First-principles data

* HfPd₂Au₆, (100) surface slab, thickness ≈ 12 Å, indices referred to the ordered cell, Ag substituted for the outermost Au: HSEsol vacuum work function 4.3 eV
* Cs₂CaI₄ (100) surface (I4/mmm, no. 139), film thickness 6.0 Å: DFT (PBEsol) ionization potential (IP) 5.8 eV
* Tl2CdGeS4 (I-42m), (100) surface, 11.5 Å film: HSE06 hybrid DFT γ_surf 0.1 J/m2
* Mg2TiSiN4 (Pmn21): HSE06 hybrid DFT V/N 11 Å^3/atom
* Sc₈InS₄ (I4/m, no. 87): DFT (PBEsol) B0 82 GPa
* CuBS2 (I-42d), Mo substituting for Cu, 1 in 10: DFT-LDA (remark: doubtful: it includes the strain energy of another functional's geometry) substitution energy 3.5 eV
* Bi₃AsS₃ (010) surface (P2₁/m, no. 11), film thickness 10.3 Å: DFT (PBEsol) E_vac − E_CBM 4.6 eV
* Sc₃AlAs₄S₁₆ (I4̄, no. 82): HSE06 hybrid DFT ΔHf -0.7 eV/atom
* NbAlC (110) surface (P4/nmm, no. 129), film thickness 4.4 Å: r2SCAN meta-GGA γ_surf 1.3 J/m2
* In₂Al₃P₂As₃ (Imm2, no. 44): HSE06 hybrid DFT a-axis length 4.061 Å, b-axis length 4.072 Å, c-axis length 28.83 Å, ρ_calc 4.160 g/cc, nearest-neighbor distance averaged over all atoms 2.469 Å, min. internuclear distance 2.401 Å
* Hg2Zn4SeTe5 (Cm), neutral Zn vacancy (site 3 of 4), 36-atom cell: HSE06 hybrid DFT computed largest gap near EF 1.167 eV, computed E_LUMO − E_HOMO 0.000 eV
* Sr₂MnO₃Cl (100) surface (P4/nmm, no. 129), film thickness 3.9 Å: HISS (remark: doubtful: this k-mesh is coarse for a metal) ionization potential (IP) 5.9 eV
* Sc₂TaNbO₈ (Immm, no. 71): B3LYP computed energy gap 4.1 eV
* In₇PAs₆ (P1, no. 1), Si_As center (site 2 of 6), 1 out of 12: MS1 computed E_LUMO − E_HOMO 0.000 eV
* VGe2O6 (C2/c): DFT (PBEsol) lowest optical-branch frequency at the BZ center (negative for an imaginary mode) 62.94 cm^-1
* AgAlSiS4 (I-4), Ga substituting for Al, 1 in 5: r2SCAN meta-GGA substitution energy 1.1 eV
* CsTiTe2 (C2/c), neutral Ti vacancy, 32-atom cell, from the pure elements: DFT-LDA (remark: doubtful: it includes the strain energy of another functional's geometry) energy of formation 1.7 eV
* CaTi₂Ga₄ (I4/mmm, no. 139): DFT-LDA density of states N(E) averaged over approximately EF ± 0.2 eV 0.852 states/eV per atom
* W3Ir (Pm-3n): r2SCAN meta-GGA ΔHf 0.0 eV/atom
* Pu₂Ni₂Sn (P4/mbm, no. 127): DFT (PBEsol) (remark: not the ground state) net magnetization 2.0 μ_B/atom
* CaO₄Cl₂ (Ccce, no. 68), two-dimensional structure, layer count 1: r2SCAN+D3(BJ) electron band mass 0.87 mₑ
* Pd13Ni2 (P-1): HISS net magnetization 0.5 μ_B/atom
* RuNi₄Al₅ (101) surface (P4/mmm, no. 123), film thickness 11.4 Å: DFT-LDA (remark: doubtful: it includes the strain energy of another functional's geometry) γ_surf 2.7 J/m2
* NaCl-type SnTe, Zr_Sn center, 1 out of 16: r2SCAN meta-GGA a-axis length 6.350 Å, ΔV/V (per-atom volumes) -0.972 %
* Zr3GeO8 (I-42m), Re substituting for Zr (4-fold site), 16.7% Re: r2SCAN+D3(BJ)-ATM (remark: doubtful: differences from other cells or methods may come from unequal k-meshes, smearings or other settings) largest local spin magnetic moment μ_spin 1.663 μB
* BaPd₃Ge (Imma, no. 74), Au_Pd center (site 2 of 2), 1 out of 18: DFT (PBEsol) density of states N(E) averaged over approximately EF ± 0.4 eV 0.420 states/eV per atom
* Mn₂Co₄ZnIn (P4/mmm, no. 123): DFT (PBEsol) net magnetization 1.0 μ_B/atom
* NbAu₂Zn₃ (101) surface (P4/mmm, no. 123), film thickness 5.5 Å: WC vacuum work function 4.3 eV
* SnPt₄Se₁₀ (P3̄m1, no. 164), Bi_Sn center, 1 out of 4: rev-vdW-DF2 density of states N(E) averaged over approximately EF ± 0.4 eV 0.205 states/eV per atom
* MnFe₃Ni (110) surface (I4mm, no. 107), film thickness 7.9 Å: MEAM (force field) γ_surf 2.0 J/m2
* Mg2TaN3 (C2/c), (110) surface, 5.0 Å film: HSE06 hybrid DFT ionization potential (IP) 5.0 eV
* W₃Mo₃RhPt (P4̄m2, no. 115), neutral Rh_Pt center, 32-atom supercell, referenced to the pure elements: DFT (PBEsol) energy of formation 0.7 eV